Computed values

formula & system & functional & remark & core-level Zn 2p3/2 binding-energy shift (relative to the substrate's own line) [eV] \\
\hline
clean (10$\bar{1}$0) surface of wurtzite ZnO & surface Zn atom (bonded to 2 O, and to 2 F of the adsorbate; 0.2 Å above the adsorbate-free surface's top heavy atom) beside intact adsorbed MoF6, surface coverage 0.75 nm⁻² & PBEsol ΔSCF on r2SCAN+rVV10 geometries & its lab check passed, but had no case like this; at best metastable, as a reacted form is lower; a bond of the surface opens & 0.86 \\